According to r2SCAN+rVV10, (ZnO)0.74(MgO)0.15(GeO2)0.11 glass (remark: a learned potential made the glass; this method failed its lab check; its conductivities tend to be low) has a harmonic (Allen-Feldman) thermal conductivity at 600 K of 0.835 W/m·K.
At the r2SCAN+rVV10 level, (HfO2)0.734(La2O3)0.146(Ta2O5)0.12 glass (remark: a learned potential made the glass; this method failed its lab check; its conductivities tend to be low) shows a harmonic (Allen-Feldman) thermal conductivity at 600 K of 0.898 W/m·K.
At the r2SCAN+rVV10 level, (SiO2)0.87(CaO)0.093(B2O3)0.036 glass (remark: a learned potential made the glass; this method failed its lab check; its conductivities tend to be low) shows a harmonic (Allen-Feldman) thermal conductivity at 600 K of 1.09 W/m·K.
According to r2SCAN+rVV10, (Al2O3)0.613(TiO2)0.387 glass (remark: a learned potential made the glass; this method failed its lab check; its conductivities tend to be low) has a harmonic (Allen-Feldman) thermal conductivity at 600 K of 1.76 W/m·K.